Computed values

Ba2 Ge1 In1 Pd4 (space group P3̄m1)
functional: r2SCAN
bulk modulus B: 59 GPa

Ta2 Te4 Ti1 (space group C2/m)
functional: r2SCAN
bulk modulus B: 72 GPa